Q: What does DFT-r2SCAN give for the Σ99 (557)[1-10] symmetric tilt grain boundary in rock-salt TiN?
A: The minimum N-N distance is 2.31 angstrom, the smallest distance between an nitrogen atom and any titanium atom is 1.98 angstrom and the minimum Ti-Ti distance is 2.52 angstrom.

Task: estimate the r2SCAN+rVV10 result for BuOH adsorbed on W(110), with half a layer of O in threefold hollows (2×1) (coverage 0.88 per nm², intact).
Answer: shortest O_ads–W_surf bond distance 2.23 angstrom, largest change in C-O bond length on adsorption 0.030 angstrom, largest change in O-H bond length on adsorption 0.014 angstrom and largest change in C-H bond length on adsorption -0.011 angstrom

Task: estimate the DFT-r2SCAN result for the molybdenum interstitial (Moᵢ) in α-gallium sesquioxide (remark: the spin is unsure; a lower state may be missing).
Answer: number of unpaired electrons in the +2 charge state 2 and on-site magnetic moment of Mo in the +2 charge state, integrated over the PAW sphere 1.75 μB

Q: What does ωB97X-D3(BJ) give for gaseous ScMe (name: methylscandium)?
A: The distance between Sc and C is 2.131 angstrom.

Task: estimate the r2SCAN+rVV10//rev-vdW-DF2 result for the reaction Co(acac)2(g) + 2 SiH4(g) → CoSi2(s) + 2 CH2CCHCCH(g) + 3 H2(g) + 4 H2O(g) (acac: acetylacetonate) (remark: this method missed its lab check, putting depositions too far uphill).
Answer: electronic contribution to the reaction energy 6.67 eV, reaction Gibbs energy at 200 °C with all gaseous species at partial pressures of 1 bar 1.89 eV, reaction Gibbs energy at 300 °C with all gaseous species at partial pressures of 1 bar 0.97 eV and reaction Gibbs energy at 400 °C with all gaseous species at partial pressures of 1 bar 0.04 eV

Task: estimate the DFT-r2SCAN result for the asymmetric Σ3 (775̄)/(1̄ 1̄ 11) tilt boundary about [11̄0] in rock-salt-structured MgO (remark: not checked against measurements; a lower structure may exist).
Answer: specific grain boundary energy 2.560 J m-2 and GB excess volume per unit area 0.85 angstrom

Task: estimate the scalar-relativistic CCSD(T) result for an isolated He⁰–Ti⁰ atom pair (lowest electronic state found, relative to the separate atoms) (remark: not checked against measurements).
Answer: interatomic potential energy U(r) at r = 0.6 Å 76.78 eV, interatomic potential energy U(r) at r = 0.7 Å 48.82 eV, interatomic potential energy U(r) at r = 0.8 Å 32.22 eV, interatomic potential energy U(r) at r = 0.9 Å 21.40 eV, interatomic potential energy U(r) at r = 1 Å 14.10 eV and interatomic potential energy U(r) at r = 1.1 Å 9.213 eV

Q: What does PBEsol + Kubo-Greenwood give for vacancies created by randomly removing Si atoms in dihafnium silicide [I4/mcm] (6.2 per 100 lattice sites, or 19% of the Si sites, atoms at rest, averaged over directions) (remark: not checked against measurements)?
A: The residual electrical resistivity is 101 uOhm cm and the ratio of residual resistivity ρ_0 to defect content is 16 μΩ cm per % of sites.